According to PBEsol+D3(BJ), the (001) surface of KSbF6 (Fm-3m) (13.6 Å film) has an ionization energy of 9.28 eV.

According to HSE06@PBE, a sheet of Ga2SeS (R3m) (3 layers) (remark: doubtful) has an ionization energy of 5.59 eV.